DFT results

At the r2SCAN with semicore states level, an O atom (bonded to 3 In and 1 Zn at 2.00 to 2.30 Å) in In-Zn-O in the amorphous phase (In:Zn at. ratio 2:1) (pristine, quenched model 8) (remark: such values missed their lab check; a learned potential made the glass) shows a ¹⁷O quadrupole coupling constant (C_Q) of 1.79 MHz.
At the LAK on r2SCAN geometries level, an O atom (bonded to 4 Zn; 3.96 Å from the defect) at an O vacancy (charge +2; the missing O was bonded to 3 Zn; nearest metals Zn at 2.1 Å, Zn at 2.2 Å, Zn at 2.8 Å, Zn at 2.8 Å and Zn at 3.2 Å) in amorphous In-Zn oxide (In:Zn = 1:2) (remark: such values missed their lab check; a learned potential made the glass) shows a ¹⁷O quadrupole coupling constant (C_Q) of 1.46 MHz.
According to r²SCAN, an O atom (bonded to 1 In and 2 Ga; 3.66 Å from the defect) at an O vacancy (charge +2; the missing O was bonded to 2 In and 2 Zn; nearest metals Zn at 2.1 Å, In at 2.2 Å, In at 2.3 Å, Zn at 2.5 Å and Ga at 2.7 Å) in InGaZnO₄ (amorphous, quench rate = 3 K/ps) (remark: such values missed their lab check; a learned potential made the glass; includes a lasting rearrangement of the glass) has a ¹⁷O quadrupole coupling constant (C_Q) of 5.23 MHz and a quadrupolar asymmetry of 0.44.
According to HSE06 on r2SCAN geometries, an O atom (bonded to 2 Ga and 1 Zn; 3.02 Å from the defect) at an O vacancy (charge 0; the missing O was bonded to 3 Ga; nearest metals Ga at 1.5 Å, Ga at 1.5 Å, Ga at 2.4 Å, Ga at 2.9 Å and Ga at 3.3 Å) in Ga-Zn-O in the amorphous phase (Ga:Zn at. ratio 5:1) (remark: such values missed their lab check; a learned potential made the glass) has a ¹⁷O quadrupole coupling constant (C_Q) of 6.52 MHz.
According to LAK on r2SCAN geometries, an O atom (bonded to 1 In and 2 Ga at 1.85 to 2.17 Å) in amorphous In-Ga oxide (In:Ga = 1:5) (defect-free, quenched sample 5) (remark: such values missed their lab check; a learned potential made the glass) has a ¹⁷O quadrupole coupling constant (C_Q) of 5.81 MHz.
At the LAK on r2SCAN geometries level, an O atom (bonded to 1 In, 2 Ga and 1 Zn at 1.87 to 2.31 Å) in a-InGaZnO (In:Ga:Zn = 2:3:1) (pristine, quenched model 5) (remark: such values missed their lab check; a learned potential made the glass) shows a ¹⁷O quadrupole coupling constant (C_Q) of 2.75 MHz.
According to r2SCAN with semicore states, an O atom (bonded to 3 Ga and 1 Zn at 1.86 to 2.13 Å) in Ga-Zn-O in the amorphous phase (Ga:Zn at. ratio 2:1) (pristine, quenched model 6) (remark: such values missed their lab check; a learned potential made the glass) has a ¹⁷O quadrupole coupling constant (C_Q) of 3.99 MHz.
According to LAK on r2SCAN geometries, an O atom (bonded to 4 In; 3.96 Å from the defect) at interstitial H (charge -1; as a hydroxyl; nearest metals Zn at 2.4 Å, In at 2.6 Å, In at 2.9 Å, In at 3.0 Å and In at 3.0 Å) in In-Zn-O in the amorphous phase (In:Zn at. ratio 5:1) (remark: such values missed their lab check; a learned potential made the glass; the structure isn't a minimum in HSE06; it may ionize in a larger cell; metals trap two of the electrons, and in HSE06 such forms are almost never as stable as charge +1; includes a lasting rearrangement of the glass) has a ¹⁷O quadrupole coupling constant (C_Q) of 1.34 MHz.
According to HSE06 on r2SCAN geometries, an O atom (bonded to 2 In, 1 Ga and 1 Zn; 2.87 Å from the defect) at an O vacancy holding one H (charge +1; as H on metal; the missing O was bonded to 2 In, 1 Ga and 1 Zn; nearest metals In at 2.0 Å, In at 2.1 Å, Ga at 2.7 Å, Zn at 2.9 Å and Zn at 3.0 Å) in amorphous In-Ga-Zn oxide (In:Ga:Zn = 3:2:1) (remark: such values missed their lab check; a learned potential made the glass) has a ¹⁷O quadrupole coupling constant (C_Q) of -2.39 MHz.
At the r2SCAN with semicore states level, an O atom (bonded to 3 In and 1 Ga at 1.88 to 2.55 Å) in In-Ga-O in the amorphous phase (In:Ga at. ratio 2:1) (pristine, quenched model 7) (remark: such values missed their lab check; a learned potential made the glass) shows a ¹⁷O quadrupole coupling constant (C_Q) of -2.80 MHz.
At the r2SCAN with semicore states level, an O atom (bonded to 1 In, 1 Ga and 1 Zn at 1.83 to 2.00 Å) in amorphous In-Ga-Zn oxide (In:Ga:Zn = 1:4:1) (defect-free, quenched sample 7) (remark: such values missed their lab check; a learned potential made the glass) shows a ¹⁷O quadrupole coupling constant (C_Q) of 5.74 MHz.
According to r2SCAN with semicore states, an O atom (bonded to 2 Ga and 1 Zn at 1.86 to 1.98 Å) in Ga-Zn-O in the amorphous phase (Ga:Zn at. ratio 1:2) (pristine, quenched model 4) (remark: such values missed their lab check; a learned potential made the glass) has a ¹⁷O quadrupole coupling constant (C_Q) of 4.38 MHz.
According to LAK on r2SCAN geometries, an O atom (bonded to 4 In at 2.17 to 2.40 Å) in a-InGaZnO (In:Ga:Zn = 10:1:1) (pristine, quenched model 7) (remark: such values missed their lab check; a learned potential made the glass) has a ¹⁷O quadrupole coupling constant (C_Q) of 1.59 MHz.
At the LAK on r2SCAN geometries level, an O atom (bonded to 4 In; 3.17 Å from the defect) at an O vacancy with one H 2.6 Å away (charge -1; as H on metal; the missing O was bonded to 3 In; the metals nearest to the vacant site are In at 1.6 Å, In at 2.2 Å, In at 2.5 Å, In at 2.8 Å and Ga at 3.0 Å) in In-Ga-O in the amorphous phase (In:Ga at. ratio 3:1) (remark: such values missed their lab check; a learned potential made the glass; it may ionize in a larger cell; metals trap two of the electrons, and in HSE06 such forms are almost never as stable as charge +1) shows a ¹⁷O quadrupole coupling constant (C_Q) of 3.41 MHz.
At the HSE06 on r2SCAN geometries level, an O atom (bonded to 1 In and 3 Zn; 1.75 Å from the defect) at an O vacancy (charge +2; the missing O was bonded to 2 In and 2 Zn; nearest metals Zn at 1.8 Å, In at 2.6 Å, Zn at 2.6 Å, In at 2.7 Å and In at 3.4 Å) in amorphous In-Ga-Zn oxide (In:Ga:Zn = 2:1:3) (remark: such values missed their lab check; a learned potential made the glass; includes a lasting rearrangement of the glass; the sign means little, as η is near 1) shows a ¹⁷O quadrupole coupling constant (C_Q) of 2.82 MHz.
According to LAK on r2SCAN geometries, an O atom (bonded to 1 In and 3 Zn at 1.91 to 2.22 Å) (the lower in coupling of 2 such) in In-Zn-O in the amorphous phase (In:Zn at. ratio 1:5) (pristine, quenched model 4) (remark: such values missed their lab check; a learned potential made the glass) has a ¹⁷O quadrupole coupling constant (C_Q) of 2.29 MHz.
At the HSE06 on r2SCAN geometries level, an O atom (bonded to 1 In and 2 Ga; 3.64 Å from the defect) at interstitial H (charge +1; as a hydroxyl; nearest metals Ga at 2.4 Å, In at 2.6 Å, Ga at 3.1 Å, Ga at 3.2 Å and In at 3.2 Å) in In-Ga-O in the amorphous phase (In:Ga at. ratio 1:2) (remark: such values missed their lab check; a learned potential made the glass; includes a lasting rearrangement of the glass) shows a ¹⁷O quadrupole coupling constant (C_Q) of 5.23 MHz.
At the LAK on r2SCAN geometries level, an O atom (bonded to 1 In and 3 Zn; 3.92 Å from the defect) at an O vacancy holding one H (charge -1; as H on metal; the missing O was bonded to 1 In and 3 Zn; nearest metals Zn at 1.3 Å, In at 2.0 Å, Zn at 2.1 Å, Zn at 2.3 Å and Zn at 3.1 Å) in amorphous In-Zn oxide (In:Zn = 1:3) (remark: such values missed their lab check; a learned potential made the glass; it may ionize in a larger cell; metals trap two of the electrons, and in HSE06 such forms are almost never as stable as charge +1) shows a ¹⁷O quadrupole coupling constant (C_Q) of -2.17 MHz.
According to r2SCAN with semicore states, an O atom (bonded to 2 In, 1 Ga and 1 Zn at 1.95 to 2.27 Å) in a-InGaZnO (In:Ga:Zn = 5:1:6) (pristine, quenched model 6) (remark: such values missed their lab check; a learned potential made the glass; the sign means little, as η is near 1) has a ¹⁷O quadrupole coupling constant (C_Q) of 2.20 MHz.
At the LAK on r2SCAN geometries level, an O atom (neighbours Ga at 1.83 Å (which has 4 O), Zn at 1.90 Å (4 O), Zn at 2.08 Å (4 O); 2.6 Å from the defect) at an O vacancy with one H 2.5 Å away (charge -1; as H on metal; the missing O was bonded to 1 Ga and 2 Zn; the metals nearest to the vacant site are Zn at 1.3 Å, Ga at 1.7 Å, Ga at 2.8 Å, Zn at 2.9 Å and Zn at 3.4 Å) in a-InGaZnO (In:Ga:Zn = 1:3:6) (remark: such values missed their lab check; a learned potential made the glass; metals trap two of the electrons, and in HSE06 such forms are almost never as stable as charge +1) shows a ¹⁷O quadrupole coupling constant (C_Q) of 4.04 MHz and a quadrupolar asymmetry of 0.13.
According to HSE06 on r2SCAN geometries, an O atom (bonded to 1 Ga and 2 Zn; 3.27 Å from the defect) at an O vacancy (charge 0; the missing O was bonded to 2 Ga and 1 Zn; nearest metals Zn at 1.4 Å, Ga at 1.7 Å, Ga at 3.0 Å, Ga at 3.1 Å and Ga at 3.4 Å) in Ga-Zn-O in the amorphous phase (Ga:Zn at. ratio 1:1) (remark: such values missed their lab check; a learned potential made the glass) has a ¹⁷O quadrupole coupling constant (C_Q) of 5.13 MHz.